formula; system; functional; remark; distance from Hf to its nearest bonded O neighbour [Å]; longest Hf-O bond distance [Å]; interatomic distance of the Hf-S bond (substrate to adsorbate) [Å]
OH-terminated m-HfO2(-111) (terminal OH: 2.3 nm⁻², bridging OH: 2.3 nm⁻²); "surface Hf atom (bonded to 6 O, and to S of the adsorbate; 1.6 Å below the adsorbate-free surface's top heavy atom) beside intact adsorbed COS, adsorbate coverage of 0.76 per nm²"; r2SCAN+rVV10; at best metastable, as a reacted form is lower; 2.02; 2.35; 2.78